First-principles data

ωB97X-D3(BJ) run on gaseous As(NEt2)2(OH)⁺, doublet, cation of: bis(diethylamino)(hydroxy)arsine finished: highest Hirshfeld spin population on one diethylamido ligand = 0.93, Hirshfeld spin population of the OH ligand = 0.00